First-principles data

We ran rVV10 on monoclinic Nb2Sn2Te5SSe2 (Cm) and found that its average DOS within approximately ±0.4 eV of the Fermi level is 0.511 states/eV per atom and its highest Gamma-point phonon wavenumber of the calculated cell is 347.7 cm⁻¹.